Computed values

1. UNi2P2O10 [P-1]: PBEsol+SOC net magnetic moment μ 0.00 μB/atom
2. Al4 Co1 Ir1 Rh2 [R-3m]: MACE-MPA-0 (machine-learned potential) lowest zone-center optical phonon frequency (negative if imaginary) 132.8 cm-1
3. In7 Pd3 [Im-3m], -1.2% [001] uniaxial strain: TM (remark: doubtful) near-Fermi-level density of states (DOS, window half-width ≈ 0.4 eV) 0.291 states/eV per atom
4. Ca1 O2 [Fm-3m]: AM05 (remark: doubtful: a missing or small moment may come from starting with too little spin, or none) near-Fermi-level density of states (DOS, window half-width ≈ 0.2 eV) 2.007 states/eV per atom, Fermi velocity averaged over the Fermi surface 2.115 10⁵ m/s